DFT results

formula; system; theory; ΔE_def(sheet) [eV]
lone strontium atom on a free-standing one-layer 1H-NbS2 membrane with one vacant S column (two S atoms missing); transition state for permeation through the layer; rev-vdW-DF2; 2.92